DFT results

PBEsol ΔSCF on r²SCAN+rVV10 geometries gives a C atom (in C3H6O; bonded to O and 2 C, and to C of the surface) of reacted acetone (turned into C4H9O (with CH3 from the slab, on Si)) on amorphous SiO2 with 4.1 Si-CH3 per nm² (coverage 0.69 per nm²) (remark: not checked against measurements; one small patch, and a learned potential made the glass; other products may be lower) a core-level C 1s binding-energy shift (relative to C bonded to O and 2 C in gaseous acetone) of -1.74 eV. r²SCAN ΔSCF on r²SCAN+rVV10 geometries predicts that a C atom (in C6H6, which has no bond to the surface; bonded to H and 2 C; one of 6 alike) of reacted Mo(C6H6)2 (split into C6H6Mo (on O and Ru) and C6H6 (with no bond to the surface)) on Ru(0001)-p(2×2)-O (θ = 1/4, hcp sites) (surface coverage 0.99 nm⁻²) (remark: not checked against measurements; other products may be lower; a charge-transfer final state, so the main line may lie higher) has a core-level C 1s binding-energy shift (relative to C bonded to H, 2 C and Mo in gaseous Mo(C6H6)2, after adding the adsorbate-free surface's work function) of -0.30 eV and a final-state (screening) part of the C 1s shift (relative to C bonded to H, 2 C and Mo in gaseous Mo(C6H6)2, after adding the adsorbate-free surface's work function) of -1.32 eV. HSE06 ΔSCF on r²SCAN+rVV10 geometries gives a C atom (in C3H9HfO3; bonded to 3 H and O; one of 3 alike) of the adsorbed product of the step O-H* + Hf(OMe)4 → O-Hf(OMe)3* + MeOH on hydroxylated (0001) surface of α-Al2O3 with a bridging OH density of 15.3 nm⁻² (surface coverage 0.73 nm⁻²) (remark: not checked against measurements; the product may have lower forms) an Eb(C 1s) − Eb(1s of C bonded to 3 H and O in gaseous Hf(OMe)4) of -1.62 eV. PBEsol ΔSCF on r²SCAN+rVV10 geometries gives a C atom (in C3H3N2; bonded to H, C and N; one of 2 alike) of reacted imidazole (split into C3H3N2 (on Mo) and H (on Mo)) on Mo(110) surface with a 1/2 ML (2×1) oxygen overlayer in threefold sites (surface coverage 0.89 nm⁻²) (remark: not checked against measurements; other products may be lower) a core-level C 1s binding-energy shift (relative to C bonded to H, C and N in gaseous imidazole, 1.37 and 1.37 Å from its heavy neighbours, after adding the adsorbate-free surface's work function) of -0.58 eV. PBEsol ΔSCF on r²SCAN+rVV10 geometries predicts that a C atom (bonded to 3 H and O) of intact adsorbed SiMe3(OMe) on bare Ir(111) (coverage 0.98 per nm²) (remark: not checked against measurements) has a core-level C 1s binding-energy shift (relative to C bonded to 3 H and O in gaseous SiMe3(OMe), after adding the adsorbate-free surface's work function) of -0.95 eV.